DFT results

| Compound | Symmetry | Case | Functional | Remark | Energy of formation [eV] |
|---|---|---|---|---|---|
| Na4MgSi2Se6 | C2 | neutral Cu interstitial, 26-atom cell, from the pure elements | PET-OMat-S+D3(BJ) (machine-learned potential) | - | 1.46 |
| tetragonal ZrVRh6 | No. 123 | neutral Va_Zr, relative to the pure elements, supercell of 32 atoms | r2SCAN+D3(BJ) | - | 5.62 |
| tetragonal Pd5HgP | No. 123 | neutral Va_Hg, relative to the pure elements, supercell of 28 atoms | PBEsol | - | 2.50 |
| Sc3PtGa2Al3 | P-62m | neutral Al interstitial, 27-atom cell, from the pure elements | PET-OMAD-S (machine-learned potential) | - | 3.42 |
| Li3AlGa2O6 | Cm | neutral O vacancy (site 3 of 4), 36-atom cell, from the pure elements | r2SCAN | - | 5.47 |
| BaIrAlO6 | P312 | neutral Ar interstitial, 54-atom cell, from the pure elements | r2SCAN | - | 2.21 |
| orthorhombic Mg14NiSn | No. 38 | neutral Va_Mg (site 4 of 7), relative to the pure elements, supercell of 32 atoms | SCAN+rVV10 | doubtful: it includes the strain energy of another functional's geometry | 0.85 |
| trigonal Sc2In3GaN6 | No. 156 | neutral Ga_Sc (site 1 of 2), relative to the pure elements, supercell of 36 atoms | HSE06 | - | 4.32 |